| compound | case | theory | remark | charge state stable throughout the bandgap of 4H-SiC [e] |
|---|---|---|---|---|
| near-interface Si dangling bond (three Si–C back bonds) in polar-face 4H-SiC/SiO₂ after Br addition | 0.8 Å into the 4H-SiC from interface 1, the Si face, (0001), of 4H-SiC against SiO2 | HISS | one site in one model; shallow levels aren't counted; a lower structure may be missing; its depth differs with its charge | 0.00 |